When a neutral Pd vacancy (site 1 of 3) in Ca2Pd3AuSi4 (P-4m2) (40-atom cell, from the pure elements) is calculated with WC (remark: doubtful: it includes the strain energy of another functional's geometry), the formation energy is 2.24 eV. We ran r2SCAN on a (010)-oriented surface of diiron carbide (Pbcm) (9.7 Å film) and found that its surface energy is 2.81 J/m². We ran HSE06 on CsTlCu2Ti2Se6 (Pm) and found that its onset of strong absorption (10 per μm) is 1.795 eV, its reflectance at 589 nm is 35.37 %, its refractive index at 589 nm is 3.624, its extinction coefficient at 589 nm is 1.023, its refractive index at 193 nm is 1.870 and its extinction coefficient at 193 nm is 1.528. When a (110)-oriented surface of MoFe2Pt3 (P4/mmm) (7.6 Å film) is calculated with PBEsol, the surface energy is 2.67 J/m². When InSnBi (F-43m) is calculated with PET-OMat-S (machine-learned potential), the bulk modulus is 41 GPa. We ran rVV10 on OsHCl6 (C2/m) and found that its largest spin moment on one atom is 1.515 μB. We ran r²SCAN+D3(BJ)-ATM+SOC on a neutral palladium-site vacancy (next to 3 Si) in Sr3Pd3Si (P-1) (28-atom cell) and found that its density of states within about 0.4 eV of the Fermi level is 0.469 states/eV per atom. When Cd2MgZn5Te8 (Cm) is calculated with r2SCAN, the hole mass (harmonic mean over directions) is 0.248 m_e and the energy of mixing from CdZn3Te4 and CdMg3Te4 in the Pmm2 structure is 4.507 meV/atom. We ran r²SCAN+rVV10 on a gold substitutional on ruthenium (next to 6 Ru and 8 Ti) in ScTi2Ru3 (P4/mmm) (1 in 12) (remark: doubtful) and found that its substitution energy is 0.67 eV. We ran HSE06 on a (11-20)-oriented surface of BaSrPdAl (R3m) (4.4 Å film) (remark: doubtful) and found that its density of states within about 0.2 eV of the Fermi level is 0.668 states/eV per atom. We ran PET-OMat-S (machine-learned potential) on a silicon substitutional on arsenic in Sc4AsTe3 (Cmmm) (1 in 4) and found that its substitution energy is 1.03 eV. We ran HSE06 on Tl2LiMnH6 (P-3m1) and found that its volume is 13.2 Å³ per atom. When WMoIrAg (Pmma) is calculated with r²SCAN+SOC, the density of states within about 0.2 eV of the Fermi level is 0.559 states/eV per atom. When the (110) surface of MnCu2In (Fm-3m) (4.3 Å film) is calculated with PBEsol, the density of states within about 0.2 eV of the Fermi level is 0.619 states/eV per atom, the spin polarisation near the Fermi level is -16.85 % and the largest spin moment on one atom is 3.819 μB. When an yttrium substitutional on strontium in orthorhombic SrCuO2 (1 in 8) is calculated with HSE06 (remark: doubtful: it includes the strain energy of another functional's geometry), the substitution energy is -1.81 eV. We ran r²SCAN+rVV10 on an aluminum substitutional on titanium (site 2 of 2) in ZnPbTi4N2 (P-6m2) (1 in 16) and found that its lattice constant a is 3.085 Å, its lattice constant c is 13.48 Å, its mean distance from the doped site to its 3 nearest neighbours is 1.976 Å and its change in volume per atom is -0.009 %. We ran PBEsol on BaCuAgO2 (C2/c) and found that its median energy of the optical transitions is 4.727 eV, its energy of mixing from BaCu2O2 and BaAg2O2 in the I41/amd structure is -8.496 meV/atom and its hole mass (harmonic mean over directions) is 0.757 m_e. We ran PBEsol on a (100)-oriented surface of YHfNi (P4/nmm) (13.3 Å film) and found that its work function is 3.34 eV. We ran HSE06 on the (10-11) surface of Ni2AuIn4 (R-3m) (7.2 Å film) (remark: doubtful: it includes the strain energy of another functional's geometry) and found that its surface energy is 0.84 J/m². When a bismuth substitutional on tellurium in 1T-titanium ditelluride (1 in 18) is calculated with LDA, the density of states within about 0.4 eV of the Fermi level is 0.576 states/eV per atom. We ran PBEsol on neutral niobium on the hafnium site (site 2 of 2) in Hf2ZrNbN4 (Pmm2) (32-atom cell, from the pure elements) and found that its formation energy is 1.35 eV. When O substituting for N (site 4 of 5) in HfZr6C2N5 (Imm2) (1 in 10) is calculated with PBEsol, the density of states within about 0.4 eV of the Fermi level is 0.274 states/eV per atom. When a (010)-oriented surface of Fe2Pt2PdNi (Cm) (3.8 Å film) is calculated with EAM (force field), the surface energy is 2.36 J/m². We ran TM on Pd5Sn (R32) and found that its density of states within about 0.4 eV of the Fermi level is 0.748 states/eV per atom. When a neutral nickel-site vacancy in TaNbNi (Fmmm) (36-atom cell, from the pure elements) is calculated with HSE06 (remark: doubtful: it includes the strain energy of another functional's geometry), the formation energy is 2.65 eV. We ran r2SCAN on Ag7In3 (C2/m) and found that its density of states within about 0.4 eV of the Fermi level is 0.272 states/eV per atom. When Cu2NiSiO5 (C2/m) is calculated with M06-SX, the magnetic moment is 0.44 μB per atom. When Li3PS3O (Cm) is calculated with HSE06, the theoretical band gap is 4.17 eV. We ran PBEsol on a (10-10)-oriented surface of V2ZnN (P6_3/mmc) (7.4 Å film) and found that its density of states within about 0.2 eV of the Fermi level is 0.807 states/eV per atom. When the (010) surface of Cu2HgSiS3Se (Cm) (7.8 Å film) is calculated with HSE12s+SOC, the theoretical smallest direct gap is 2.349 eV. When Cd3SSeTe (Cc) is calculated with PET-OMat-S (machine-learned potential) (remark: without LO-TO splitting), the highest zone-center phonon is 247 cm⁻¹. When Co3PdNi6 (P2_1/m) is calculated with r2SCAN, the volume is 11.1 Å³ per atom.